GGA-PBEsol gives YScN2 [P4/mmm] a formation energy of -1.90 eV/atom.

DFT-LDA gives hexagonal SnSiO₄ [P6₃, hexagonal] (remark: doubtful: it includes the strain energy of another functional's geometry) a formation energy of -2.30 eV/atom.

PBE+U gives rhombohedral KV₄Ni₃O₁₂ [R3̄, rhombohedral] a formation energy of -1.98 eV/atom.

PET-OMat-S (machine-learned potential) predicts that trigonal Cd₂Zn₂S₃Te [P3m1, trigonal] has a formation energy of -0.57 eV/atom.

GGA-PBEsol gives tetragonal Pt₂CoNi [I4̄m2, tetragonal] a formation energy of -0.06 eV/atom.

GGA-PBEsol gives trigonal ZnGeN₂ (zinc germanium nitride) [P3m1, trigonal] a formation energy of -0.11 eV/atom.

MACE-MPA-0+D3(BJ) (machine-learned potential) predicts that cubic NaBaIn₃P₄ [P4̄3m, cubic] has a formation energy of -0.20 eV/atom.

GGA-PBE gives orthorhombic Dy₃Ni₂Si₂ [Pbcm, orthorhombic] a formation energy of -0.72 eV/atom.